compound	space group	case	method	remark	calculated bandgap energy [eV]	experiment
CoNiCu3	I4mm	(110) surface, 3.5 Å film	DFT-HSE06	-	0.00	-
trigonal Pd3MnMg2	#164	(10-10) facet, 3.8 Å thick layer	DFT-HSE06	not the ground state	0.00	-
Li2BaSiTe4	I-42m	-	HSEsol	-	1.34	-
SrPdNiGa5	Imm2	(010) surface, 14.2 Å film	HSE12s	-	0.00	-
Co4Sb4TeS3	P1	-	DFT-HSE06	doubtful	0.35	-
rhombohedral ZnCu2RuY4	#166	-	DFT-HSE06	-	0.00	-
rhombohedral Cu2RhBa	#160	(11-20) facet, 6.4 Å thick layer	HSEsol+SOC	-	0.00	-
rhombohedral RhLa2Se	#166	(11-20) facet, 4.1 Å thick layer	DFT-HSE06	-	0.00	-
Mg5HfAg4	P4/mmm	(110) surface, 4.5 Å film	DFT-HSE06	-	0.00	-
K2YScTe8	P422	-	WC	-	0.00	-
Ag2S	P212121	(001) surface, 7.1 Å film	DFT-PBEsol	-	0.65	bulk Ag2S (P21/c): band gap 1.1 eV
monoclinic Al2InAs2Sb	#8	-	DFT-HSE06	-	1.56	-